## orthorhombic GeS
optB86b-vdW results
ΔHf: -0.33 eV per atom
expt.: formation enthalpy -69 kJ/mol (orthorhombic)

## Sc3S4 (space group Pm-3m)
r2SCAN results
ΔHf: -2.10 eV per atom

## MgZrSb (space group No. 139)
r2SCAN results
ΔHf: -0.59 eV per atom

## TlScZr3Ti4O16 (space group P1)
r2SCANh results
ΔHf: -3.32 eV per atom

## GeAsTe3 (space group R-3)
HSE06 results
ΔHf: -0.02 eV per atom

## BaSrCrMoO6 (space group F-43m)
r2SCAN results
ΔHf: -2.75 eV per atom

## HfS2 (space group No. 194)
optB86b-vdW results
ΔHf: -1.43 eV per atom

## TiCoPo (space group No. 216)
r2SCAN results
ΔHf: -0.01 eV per atom

## TiNbGe4 (space group F222)
r2SCAN results
ΔHf: -0.35 eV per atom

## BeSiAsP (space group No. 25)
r2SCAN results
ΔHf: -0.35 eV per atom

## AcTe2S (space group No. 63)
r2SCAN+rVV10 results
ΔHf: -1.53 eV per atom

## HfO2 (space group No. 60)
HSE06 results
ΔHf: -3.62 eV per atom
expt.: HfO2 (monoclinic, P21/c): formation enthalpy -1140 kJ/mol (298 K)

## Ni4MnO5 (space group R-3m)
r2SCAN+U results
ΔHf: -1.38 eV per atom

## CsAlTe2 (space group No. 140)
r2SCAN+rVV10 results
ΔHf: -0.98 eV per atom

## U8VMo2Tc (space group P6mm)
r2SCAN+rVV10 results
ΔHf: -0.03 eV per atom

## CdBi4 (space group No. 14)
r2SCAN+rVV10 results
ΔHf: 0.09 eV per atom